Within r2SCAN, Sb substituting for Te (site 2 of 2) in BaSrTe2 (R3m) (1 in 14) (remark: doubtful: two programs disagree under PBEsol) is found to have a largest on-site spin moment of 0.535 Bohr magnetons.
Within HSE06, the (110) surface of wurtzite-derived Mg<sub>2</sub>SbN<sub>3</sub> (10.2 Å thin film) is found to have an IP of 6.15 eV.
Within PBEsol, VRuIrGa (F-43m) is found to have a Debye characteristic temperature from elastic data of 347.8 K.
Within r2SCAN, the (010) surface of CrPtNi<sub>3</sub> (C2/m) (3.6 Å thin film) is found to have a work function of 5.02 eV.
Within LDA, the (110) surface of ScTiIrNi (F-43m) (8.8 Å thin film) is found to have a density of electronic states g(E) within roughly 0.2 eV on either side of the Fermi level of 0.835 states/eV per atom.
ordered Sn<sub>0.6</sub>Si<sub>0.4</sub> (Cm) was studied in PBEsol, where its density of electronic states g(E) within roughly 0.4 eV on either side of the Fermi level equals 0.099 states/eV per atom.
Within HSE06, ordered Zr<sub>0.5</sub>Ti<sub>1.5</sub>Pd<sub>2</sub>InSb (C2) is found to have an a-axis lattice constant of 8.755 Å, a unit cell dimension b of 12.45 Å, a c of 6.183 Å, a theoretical density of 7.889 g/cm3, a mean nearest-neighbor separation of 2.663 Å and a mean bond length at the Zr site for 10-fold coordination of 2.952 Å.
The Ta<sub>Zr</sub> defect (12-fold site) in Zr<sub>5</sub>Te<sub>4</sub> (I4/m) (Ta doping level: 4%) was studied in optB88-vdW, where its density of electronic states g(E) within roughly 0.4 eV on either side of the Fermi level equals 0.645 states/eV per atom.
Within SCAN+rVV10, the (11-20) surface of AgIn<sub>3</sub> (P-6m2) (9.7 Å thin film) (remark: doubtful: it includes the strain energy of another functional's geometry) is found to have a surface energy of 0.38 J/m^2.
Within PBEsol, HfGe<sub>3</sub>O<sub>8</sub> (P2) is found to have a 50th-percentile optical transition energy of 9.365 eV and a mixing enthalpy with respect to Pbcn GeO<sub>2</sub> and Pbcn HfO<sub>2</sub> of 33.94 meV/atom.
Within PBEsol, the Ag<sub>Ru</sub> defect (site 2 of 3) in V<sub>2</sub>Mn<sub>3</sub>Ru<sub>3</sub> (R3m) (substituted fraction x = 1/12) (remark: doubtful) is found to have a density of electronic states g(E) within roughly 0.4 eV on either side of the Fermi level of 0.912 states/eV per atom, a near-E<sub>F</sub> spin polarization of 43.10 %, a net spin magnetisation per cell of 27.09 Bohr magnetons and a largest on-site spin moment of 3.072 Bohr magnetons.
Within GFN1-xTB (tight binding), Ge3Si2C (P3m1) is found to have a density of electronic states g(E) within roughly 0.4 eV on either side of the Fermi level of 0.096 states/eV per atom.
The C<sub>N</sub> defect (site 1 of 2) in epsilon-Fe<sub>2</sub>N (substituted fraction x = 1/9) was studied in r2SCAN, where its density of electronic states g(E) within roughly 0.4 eV on either side of the Fermi level equals 0.601 states/eV per atom, its near-E<sub>F</sub> spin polarization equals -7.58 %, its net spin magnetisation per cell equals 53.89 Bohr magnetons and its largest on-site spin moment equals 3.083 Bohr magnetons.
A free-standing 2D crystal of Sn<sub>2</sub>PtS<sub>6</sub> (C2/m) (2 monolayers) was studied in r2SCAN+D3(BJ), where its cleaving energy equals 0.33 J/m^2.
Within PBEsol, ordered InAl<sub>0.5</sub>Ga<sub>1.5</sub>NAs<sub>2</sub> (P1) is found to have a density of electronic states g(E) within roughly 0.4 eV on either side of the Fermi level of 0.092 states/eV per atom and a mixing enthalpy with respect to Cm InAl<sub>2</sub>NAs<sub>2</sub> and Cm InGa<sub>2</sub>NAs<sub>2</sub> of 8.892 meV/atom.
The Cd<sub>Mo</sub> defect in wolframite-type MgMoO<sub>4</sub> (P2/c) (substituted fraction x = 1/4) was studied in LDA, where its net spin magnetisation per cell equals 3.999 Bohr magnetons and its largest on-site spin moment equals 0.686 Bohr magnetons.
In<sub>3</sub>GaAl<sub>3</sub>N<sub>7</sub> (Cm) was studied in r2SCAN, where its volume equals 12.6 Å3/atom.
Within r2SCAN, Hg substituting for In in InSnBi (F-43m) (1 in 8) is found to have an a-axis lattice constant of 7.396 Å, an average distance from the dopant site to its 4 nearest neighbors of 3.150 Å and a volumetric strain based on volume per atom of -0.495 %.
Within HSE06, Sb<sub>4</sub>SiSe<sub>7</sub>S (R3m) is found to have a calculated E<sub>g</sub> of 1.11 eV.
Within PBEsol, the neutral V<sub>Fe</sub> defect in FePd<sub>2</sub>Ni<sub>5</sub> (I4/mmm) (32-site supercell) is found to have a density of electronic states g(E) within roughly 0.4 eV on either side of the Fermi level of 1.238 states/eV per atom, a near-E<sub>F</sub> spin polarization of -46.47 %, a net spin magnetisation per cell of 22.89 Bohr magnetons and a largest on-site spin moment of 2.851 Bohr magnetons.
Within HISS, ilmenite-type ZnTiO<sub>3</sub> is found to have a calculated maximum bandgap in the neighbourhood of the Fermi energy of 5.679 eV and a calculated E<sub>gap</sub> (HOMO-LUMO) of 5.679 eV. Experiment gives ZnTiO3 (R-3) a band gap of 3.06 eV.
Within HSE06+D3(BJ), Hf<sub>2</sub>Te<sub>3</sub>SCl<sub>4</sub> (Cm) is found to have an E<sub>onset</sub> (α = 10 μm⁻¹) of 1.827 eV, a reflectance (589 nm) of 24.79 %, a real refractive index (589 nm) of 2.825, a k (589 nm) of 0.629, a real refractive index (193 nm) of 1.818 and a k (193 nm) of 1.070.
Within PET-OMat-S (machine-learned potential), the Co<sub>Ir</sub> defect in MgNbIrNi (F-43m) (substituted fraction x = 1/8) is found to have a substitutional energy of 1.03 eV.
The neutral Rh<sub>Sn</sub> defect in YRh<sub>5</sub>SnP<sub>2</sub> (P4/mmm) (36-site supercell) was studied in r2SCAN, where its average outward displacement of the defect's nearest neighbors equals -0.058 Å and its maximum host-atom displacement equals 0.065 Å.